InGeTe3 in P-31m was studied in HSE06 with spin-orbit coupling where it matters, at 300 K, where its m*_DOS,e (HSE06) equals 0.24 m_e.

strontium digermanide in No. 62 was studied in HSE06 with spin-orbit coupling where it matters, at 300 K, where its m*_DOS,e (HSE06) equals 1.19 m_e.

BaBi₂O₄ in No. 12 was studied in HSE06 with spin-orbit coupling where it matters, at 300 K, where its m*_DOS,e (HSE06) equals 1.04 m_e.

Within HSE06 with spin-orbit coupling where it matters, at 300 K, CdGa₄As₄S in No. 160 is found to have a m*_DOS,e (HSE06) of 0.08 m_e.

defect chalcopyrite zinc gallium selenide in No. 82 was studied in HSE06 with spin-orbit coupling where it matters, at 300 K, where its m*_DOS,e (HSE06) equals 0.17 m_e.

Tl₂CdSnS₄ in No. 121 was studied in HSE06 with spin-orbit coupling where it matters, at 300 K, where its m*_DOS,e (HSE06) equals 0.46 m_e.

ZnIn2SnP4 in I-42m was studied in HSE06 with spin-orbit coupling where it matters, at 300 K, where its m*_DOS,e (HSE06) equals 0.10 m_e.

FeBrCl in No. 186 was studied in HSE06 with spin-orbit coupling where it matters, at 300 K (remark: without spin-orbit coupling), where its m*_DOS,e (HSE06) equals 9.67 m_e.

ZnGaON in No. 26 was studied in HSE06 with spin-orbit coupling where it matters, at 300 K, where its m*_DOS,e (HSE06) equals 0.21 m_e.

AgZnGaS₃ in No. 8 was studied in HSE06 with spin-orbit coupling where it matters, at 300 K, where its m*_DOS,e (HSE06) equals 0.21 m_e.

Cu₂BeSnS₄ in No. 121 was studied in HSE06 with spin-orbit coupling where it matters, at 300 K, where its m*_DOS,e (HSE06) equals 0.26 m_e.